Co3NiSi4 (space group No. 146), -3% uniaxial strain along [1-100] | PBE | density of states within about 0.2 eV of the Fermi energy 0.406 states/eV per atom | strain energy per atom 9.484 meV per atom | uniaxial stress σ (positive in tension) -9.297 GPa
Se2Ta, ultrathin sheet | r2SCAN | density of states within about 0.2 eV of the Fermi energy 0.768 states/eV per atom
Ge2Pb2Sn (space group No. 160) | rSCAN | density of states within about 0.2 eV of the Fermi energy 0.218 states/eV per atom
ordered Hf0.5Ti0.5Si2 (space group No. 38) | PBEsol | density of states within about 0.2 eV of the Fermi energy 0.239 states/eV per atom
MoN (space group No. 194), +2.4% uniaxial strain along [0001], other dimensions held | r2SCAN (remark: doubtful: the average over energy may be far from the value at the Fermi level itself, and can even change the other way) | density of states within about 0.2 eV of the Fermi energy 0.376 states/eV per atom
BiPZn3 (space group No. 25), +2.4% biaxial strain in the (001) plane, other dimensions held | WC | density of states within about 0.2 eV of the Fermi energy 0.238 states/eV per atom | average in-plane stress (σ_xx + σ_yy)/2 (tensile > 0) 2.511 GPa
rock-salt CGe (space group No. 225), +1.5% biaxial strain in the (001) plane | LDA | density of states within about 0.2 eV of the Fermi energy 0.437 states/eV per atom | mean carrier speed at the Fermi energy 6.861 10⁵ m/s | strain energy per atom 4.561 meV per atom | average in-plane stress (σ_xx + σ_yy)/2 (tensile > 0) 4.817 GPa
Cl6IrNi (space group No. 5) | rev-vdW-DF2 | density of states within about 0.2 eV of the Fermi energy 0.635 states/eV per atom | spin polarisation of the electronic states near the Fermi level 83.49 % | largest atomic spin magnetic moment 1.048 Bohr magnetons